{"formula": "titanium disilicide", "sg": "Fddd", "case": "randomly distributed substitutional Ge on Si sites, 6.2 per 100 lattice sites, or 9% of the Si sites", "xc": "GGA-PBEsol", "typical nearest-neighbour Ge–Ge separation [Å]": 3.18, "typical separation of Ge from its nearest Ti neighbour [Å]": 2.56, "typical separation of Ge from its nearest Si neighbour [Å]": 2.57, "typical nearest-neighbour Ti–Ti separation [Å]": 3.18, "typical separation of Ti from its nearest Si neighbour [Å]": 2.53, "typical nearest-neighbour Si–Si separation [Å]": 2.51}